Simulation summary

Q: What does DD-PBE0 on HSE06 geometries give for the (Al_{Zr}–N_{O}) defect complex in monoclinic O₂Zr (P2₁/c) (charge -1, spin 1/2, on the O site with 3 Zr at a mean 2.09 Å, about C1 symmetry, nucleus: Zr with 6 O at 2.04 to 2.29 Å and 1 N at 2.20 Å, 2.2 Å from the atom with the most spin) (remark: this charge is never the stable one)?
A: The ⁹¹Zr nuclear quadrupole coupling constant (NQCC) is -23.3 MHz and the net spin within the atom's Voronoi cell is 0.001 electrons.

Task: estimate the HSE06 result for Mg on Hf's site next to Sr on Hf's site in HfZrO4 (Pc) (polar orthorhombic phase, Hf and Zr in alternate (001) planes, charge -1, spin 1/2, about C1 symmetry, nucleus: Zr with 7 O at 2.04 to 2.50 Å, 3.46 Å from the atom with the most spin) (remark: this charge is never the stable one).
Answer: ⁹¹Zr nuclear quadrupole coupling constant (NQCC) -67.1 MHz, EFG asymmetry parameter η 0.25, net spin within the atom's Voronoi cell -0.002 electrons, s-projected spin magnetization within the atom's PAW sphere -0.001 electrons and N_d↑ − N_d↓ in the atom's PAW sphere -0.002 electrons